First-principles data

r2SCAN+rVV10 predicts that a (101)-oriented ordered MgIn₀.₂Al₁.₈Te₄ surface in I4̄ has a surface energy per unit area of 0.6 J/m².

r2SCAN+rVV10 predicts that the (310) surface of K3TaTe4 in I-43m has a surface energy per unit area of 0.4 J/m².

r2SCAN+rVV10 gives a (001)-oriented ordered InSb₀.₅As₀.₅ surface in P2₁2₁2₁ a surface energy per unit area of 0.4 J/m².

r2SCAN+U gives a (100)-oriented Mg₉MnO₁₀ surface in Cmmm a surface energy per unit area of 0.9 J/m².

r2SCAN meta-GGA gives a (111)-oriented Na₃LuF₆ surface in Ia3̄ a surface energy per unit area of 0.4 J/m².

r2SCAN meta-GGA predicts that a (011̄2)-oriented Ta₅CN₄ surface in R3̄m has a surface energy per unit area of 2.8 J/m².

r2SCAN meta-GGA predicts that a (213)-oriented MnNi₂CdSb₂ surface in I4̄2d has a surface energy per unit area of 1.1 J/m².

r2SCAN meta-GGA gives a (010)-oriented ordered Mg₀.₇₅Zn₀.₂₅S surface in Pmn2₁ a surface energy per unit area of 0.6 J/m².